At the LAK on r²SCAN geometries level, a Zn atom (neighbours O at 1.92, 1.97, 1.99 and 2.04 Å; nearest metal Ga at 2.87 Å; 5.03 Å from the defect) at an O vacancy holding one H (charge 0; as H on metal; the missing O was bonded to 1 Ga and 2 Zn; nearest metals Ga at 1.8 Å, Zn at 1.9 Å, Zn at 1.9 Å, Zn at 3.2 Å and Zn at 3.3 Å) in amorphous Ga-Zn-O with Ga:Zn = 1:5 (remark: not checked against measurements; a learned potential made the glass; it may ionize in a larger cell; the isotropic part lacks core polarization; this form is never the stable one in HSE06) shows a ⁶⁷Zn Fermi contact coupling constant of 14.6 MHz, a smallest-magnitude principal component of the zinc-67 hyperfine interaction of 13.8 MHz, a principal ⁶⁷Zn hyperfine coupling constant of intermediate magnitude of 14.0 MHz and a ⁶⁷Zn hyperfine tensor eigenvalue of greatest magnitude of 15.9 MHz. At the HSE06 on r²SCAN geometries level, a Zn atom (neighbours O at 1.96, 2.07 and 2.09 Å; H at 1.82 Å; nearest metal Zn at 2.66 Å; 1.48 Å from the defect) at an O vacancy holding one H (charge 0; as H on metal; the missing O was bonded to 4 Zn; nearest metals Zn at 1.5 Å, Zn at 1.6 Å, Zn at 1.8 Å, Zn at 2.4 Å and Zn at 3.5 Å) in amorphous Ga-Zn-O with Ga:Zn = 1:2 (remark: not checked against measurements; a learned potential made the glass; the isotropic part lacks core polarization; this form is never the stable one in HSE06) shows a ⁶⁷Zn Fermi contact coupling constant of 83.3 MHz, a smallest-magnitude principal component of the zinc-67 hyperfine interaction of 72.2 MHz, a principal ⁶⁷Zn hyperfine coupling constant of intermediate magnitude of 78.7 MHz and a ⁶⁷Zn hyperfine tensor eigenvalue of greatest magnitude of 99.0 MHz. According to LAK on r²SCAN geometries, a Zn atom (neighbours O at 1.95, 1.96 and 1.98 Å; nearest metal Zn at 2.64 Å; 2.03 Å from the defect) at an O vacancy holding one H (charge 0; as H on metal; the missing O was bonded to 1 In and 3 Zn; nearest metals Zn at 2.0 Å, Zn at 2.3 Å, Zn at 2.3 Å, In at 2.4 Å and Zn at 2.7 Å) in amorphous In-Zn-O with In:Zn = 1:2 (remark: not checked against measurements; a learned potential made the glass; it may ionize in a larger cell; the isotropic part lacks core polarization; this form is never the stable one in HSE06) has a ⁶⁷Zn Fermi contact coupling constant of 217 MHz, a smallest-magnitude principal component of the zinc-67 hyperfine interaction of 205 MHz, a principal ⁶⁷Zn hyperfine coupling constant of intermediate magnitude of 209 MHz and a ⁶⁷Zn hyperfine tensor eigenvalue of greatest magnitude of 239 MHz.